Compound	Space group	Theory	Remark	Result
BaSr3Cu4Sb4	C2/m	GGA-PBEsol	without LO-TO splitting	highest-frequency Γ mode without LO–TO splitting 192 1/cm
tetragonal V4MoC4	I4/m, No. 87	r²SCAN	-	calculated electronic band gap 0.00 eV
tetragonal Ta2CrIr	P4/mmm, No. 123	RPA@r2SCAN	-	ΔEf -0.33 eV per atom
orthorhombic MgZn3S4	Pmm2, No. 25	GGA-PBEsol	-	ΔEf -0.97 eV per atom